| compound | symmetry | case | theory | remark | result |
|---|---|---|---|---|---|
| hafnium palladium aluminum antimonide Hf₂Pd₂AlSb | I4̄2d | As_Sb, in the growth that favours it most | r2SCAN with HSE06 band edges | - | formation energy with Fermi level at valence band top (charge 0) 1.14 eV |
| Cd2SnSiAs4 | I-4 | Li on Cd's site, site 2c at 0 0.5 0.25, in the growth that favours it most | r2SCAN+rVV10 with HSE06 band edges | - | formation energy with Fermi level at valence band top (charge 0) 0.76 eV; formation energy with Fermi level at valence band top (charge -1) 0.78 eV |
| SbSe₂ | C2/m | V_Se, site 4i at 0.41 0 0.44, in the growth that favours it most | r2SCAN+rVV10 with HSE06 band edges | further charges may be stable | formation energy with Fermi level at valence band top (charge 0) 0.38 eV; formation energy with Fermi level at valence band top (charge -2) 1.96 eV |
| aluminum tin selenide Al₄SnSe₇ | Pc | Se_Al, site 2a at 0 0.06 0, in the growth that favours it most | r2SCAN+rVV10 with HSE06 band edges | - | formation energy with Fermi level at valence band top (charge +3) 1.26 eV; formation energy with Fermi level at valence band top (charge +2) 1.35 eV; formation energy with Fermi level at valence band top (charge +1) 1.51 eV; formation energy with Fermi level at valence band top (charge 0) 2.14 eV; formation energy with Fermi level at valence band top (charge -1) 3.58 eV; formation energy with Fermi level at valence band top (charge -2) 5.82 eV |
| BiS₂ (bismuth disulfide) | C2/m | V_S, site 4i at 0.42 0 0.47, in the growth that favours it most | r2SCAN+rVV10 with HSE06 band edges | - | formation energy with Fermi level at valence band top (charge 0) 0.69 eV; formation energy with Fermi level at valence band top (charge -1) 2.08 eV; formation energy with Fermi level at valence band top (charge -2) 3.10 eV |
| silver indium gallium oxide Ag₂InGaO₄ | P3̄m1 | Sr_Ag, in equilibrium with the phases into which the crystal would decompose | r2SCAN with HSE06 band edges | - | formation energy with Fermi level at valence band top (charge +1) 1.05 eV; formation energy with Fermi level at valence band top (charge 0) 2.76 eV |
| Ba₇ZrB₆O₁₈ | R3̄ | K_Ba, site 18f at 0.04 0.47 0.31, in the growth that favours it most | r2SCAN with HSE06 band edges | further charges may be stable | formation energy with Fermi level at valence band top (charge 0) 1.05 eV; formation energy with Fermi level at valence band top (charge -1) 2.48 eV |
| chalcopyrite cadmium germanium phosphide | - | Sb_Ge, in the growth that favours it most | r2SCAN with HSE06 band edges | - | formation energy with Fermi level at valence band top (charge +1) 0.32 eV; formation energy with Fermi level at valence band top (charge 0) 1.71 eV; formation energy with Fermi level at valence band top (charge -1) 3.23 eV |
| rock salt calcium selenide | Fm3̄m | Y_Ca, in the growth that favours it most | r2SCAN+rVV10 with HSE06 band edges | - | formation energy with Fermi level at valence band top (charge +1) -2.50 eV; formation energy with Fermi level at valence band top (charge 0) 0.42 eV |
| Si2(CN2)N2 | Aea2 | interstitial Ta, in equilibrium with the phases into which the crystal would decompose | r2SCAN with HSE06 band edges | further charges may be stable | formation energy with Fermi level at valence band top (charge +5) 2.15 eV; formation energy with Fermi level at valence band top (charge +4) 1.24 eV; formation energy with Fermi level at valence band top (charge +3) 1.25 eV; formation energy with Fermi level at valence band top (charge +2) 1.73 eV; formation energy with Fermi level at valence band top (charge +1) 3.13 eV; formation energy with Fermi level at valence band top (charge 0) 5.49 eV |
| SrS2 | I4/mcm | O on S's site, in the growth that favours it most | r2SCAN with HSE06 band edges | further charges may be stable | formation energy with Fermi level at valence band top (charge 0) 2.00 eV |
| In₂Ag₂Te₃S | C2 | Hᵢ, in the growth that favours it most | r2SCAN+rVV10 with HSE06 band edges | further charges may be stable | formation energy with Fermi level at valence band top (charge +1) 0.80 eV; formation energy with Fermi level at valence band top (charge -1) 2.73 eV |
| ordered Cd₀.₇₅Zn₀.₂₅O | Pmn2₁ | V_O, site 4b at 0.23 0.68 0.6, in the growth that favours it most | r2SCAN with HSE06 band edges | further charges may be stable | formation energy with Fermi level at valence band top (charge +2) -1.99 eV; formation energy with Fermi level at valence band top (charge 0) 0.28 eV |
| orthorhombic Y2TiO5 | Pnma | interstitial O, in the growth that favours it most | r2SCAN with HSE06 band edges | - | formation energy with Fermi level at valence band top (charge +1) 1.41 eV; formation energy with Fermi level at valence band top (charge 0) 1.60 eV; formation energy with Fermi level at valence band top (charge -2) 6.52 eV |
| lanthanum copper antimonide La₃Cu₃Sb₄ | I4̄3d | Sn_Sb, in the growth that favours it most | r2SCAN with HSE06 band edges | - | formation energy with Fermi level at valence band top (charge 0) 1.01 eV; formation energy with Fermi level at valence band top (charge -1) 1.03 eV |
| beta-indium monoselenide | - | As_Se, in the growth that favours it most | r2SCAN+rVV10 with HSE06 band edges | - | formation energy with Fermi level at valence band top (charge 0) 1.38 eV; formation energy with Fermi level at valence band top (charge -1) 1.42 eV |